Computed values

A Ga atom (neighbours O at 1.92, 1.95, 1.97, 1.99, 2.10 and 2.32 Å; nearest metal Ga at 3.13 Å) in amorphous In-Ga-O with In:Ga = 1:5 (defect-free, quenched sample 2) was studied in HSE06 ΔSCF on r²SCAN geometries (remark: not checked against measurements; a learned potential made the glass), where its core-level Ga 2p binding-energy shift (relative to its element's mean in the defect-free film) equals 0.30 eV.
the reaction RhCp(CO)2* + O* → RhCp(CO)* + CO2* on Rh(211) was studied in harmonic transition-state theory on RPBE//rev-vdW-DF2 (remark: a bond is so stretched that an adsorbate may be little more than its pieces; the saddle is only one stage's, and another may be higher; the barrier may be far too high, as the path may not begin at the reactant's lowest pose; DFT didn't follow the whole path), where its log10 of the forward rate constant in s⁻¹ (200 °C, per site at unit coverages) equals -8.4, its log10 of the forward rate constant in s⁻¹ (300 °C, per site at unit coverages) equals -4.7 and its log10 of the forward rate constant in s⁻¹ (400 °C, per site at unit coverages) equals -2.2.
Within r²SCAN+rVV10, a tetragonal KNbO3(001) film (space group P4mm) between two short-circuited LaO-terminated LaNiO3(001) electrodes (17 cation planes thick, ending in NbO2, cubic perovskite LaNiO3 strained to fit the film, abrupt single-domain model, planes counted from the interface that the polarization points away from) (remark: not checked against measurements) is found to have a mean cation Bader charge in cation plane 7 of 2.84 e, a mean cation Bader charge in cation plane 8 of 0.83 e, a mean cation Bader charge in cation plane 9 of 2.83 e, a mean cation Bader charge in cation plane 10 of 0.83 e, a mean cation Bader charge in cation plane 11 of 2.82 e and a mean cation Bader charge in cation plane 12 of 0.83 e.
the gas-phase reaction Hf(CH3O)(MeCp)2(CH3) + Si(OH)(NH2)3 → Hf(OSi(NH2)3)(MeCp)2(CH3) + CH3OH (second reactant: a molecular model of a silanol on nitride; surface modeled: silicon nitride) was studied in ωB97X-D3(BJ), where its Hf-O distance (reacting bond in the first reactant) equals 1.95 Å, its Hf-O Mayer bond order (reacting bond in the first reactant) equals 1.03, its Hirshfeld charge on the Hf in the first reactant equals 0.56 e, its H-O distance (reacting bond in the second reactant) equals 0.96 Å and its H-O Mayer bond order (reacting bond in the second reactant) equals 0.94.
Interstitial O in Ag (Fm-3m) (most stable site, O next to 6 Ag, O taken from O2 gas) was studied in r²SCAN (remark: this method missed its lab check on heats of solution), where its solution energy (without zero-point energy) equals 0.08 eV and its solution energy (with zero-point energy) equals 0.09 eV.
the gas-phase dissociation nPrNH2 → C2H5 + CH2NH2 (parent molecule: propylamine) was studied in CCSD(T)//ωB97X-D3(BJ) (remark: not checked against measurements), where its bond dissociation energy at 0 K equals 3.45 eV.
The reaction Hf(NEtMe)4 → Hf(NEtMe)3* + NEtMe* (dissociative adsorption) on uncovered (0001) face of alpha-phase Al2O3 (1.37 nm² cell) was studied in rev-vdW-DF2//r²SCAN+rVV10 (remark: r2SCAN+rVV10 missed its lab check on barriers; the saddle may be that of another motion), where its activation barrier (from the adsorbed state) equals 0.52 eV, its transition-state energy (relative to the separated reactants) equals -5.07 eV and its reverse barrier equals 0.13 eV.
The reaction [C4H10O3P]H* + MoO2Cl2 → [C4H10O3P]MoOCl2(OH)* at a full inhibitor layer of butylphosphonic acid (bound by BuPO3H2 → PC4H10O3* + ½ H2; 5.4 per nm²) on clean (110) facet of W (1.48 nm² cell, gas at 10 Pa) was studied in transition-state theory on r²SCAN+rVV10 (remark: not checked against measurements; the adsorbed precursor is ionized, so this holds only at about one per cell; with estimated vibrations), where its Arrhenius activation energy of the reaction from the adsorbed state (400 °C) equals 0.67 eV, its log10 of the prefactor of the reaction from the adsorbed state in s⁻¹ (400 °C) equals 11.6, its log10 of the rate constant of the reaction from the adsorbed state in s⁻¹ (400 °C) equals 6.6 and its log10 of the forward rate per site in s⁻¹, ignoring the reverse reaction (400 °C) equals 1.5.
Within rev-vdW-DF2, the reaction Ru(PhEt)(chd)* → Ru(cyclo[C(CHCH3)CHCHCHCHCH])(chd)* + H* on Ru(0001) precovered with 5.0 O per nm² (1.59 nm² cell, PhEt: ethylbenzene, chd: 1,3-cyclohexadiene) (remark: this method missed its lab check on clean surfaces' barriers) is found to have an activation barrier from the adsorbed reactant of 0.39 eV and an energy of the transition state less that on the clean surface, both relative to the gas of 0.23 eV.
Within ωB97X-D3(BJ), gaseous HfH3(SH)⁻ (doublet, anion of: trihydrido(sulfanyl)hafnium) is found to have a zero-point energy of 0.627 eV, a lowest harmonic wavenumber of 224 cm-1 and a highest harmonic wavenumber of 2571 cm-1.
The point defect v_Al in wurtzite AlN (P63mc) (charge -1, spin 1, about Cs symmetry, nucleus: N with 4 Al at 1.88 to 1.90 Å, 2.91 Å from the atom with the most spin, mean of 2 alike) was studied in HSE, where its isotropic ¹⁴N hyperfine coupling a equals 1.72 MHz, its axial ¹⁴N hyperfine coupling b (A∥ = a + 2b) equals 1.05 MHz, its quadrupole coupling eQVzz/h of ¹⁴N equals -0.06 MHz, its net spin on the atom (in its Voronoi cell) equals 0.035 electrons, its net s spin on the atom (in its PAW sphere) equals 0.002 electrons and its net p spin on the atom (in its PAW sphere) equals 0.026 electrons.
substitutional Re on the Mo site in freestanding 2H-MoSe2 monolayer was studied in HSE (remark: such values missed their lab check), where its transition level above valence band (+1/0) equals 1.25 eV, its transition level below conduction band (+1/0) equals 0.73 eV, its transition level relative to the vacuum level (+1/0) equals -4.48 eV, its transition level above valence band (0/-1) equals 2.01 eV, its transition level below conduction band (0/-1) equals -0.03 eV and its transition level relative to the vacuum level (0/-1) equals -3.71 eV.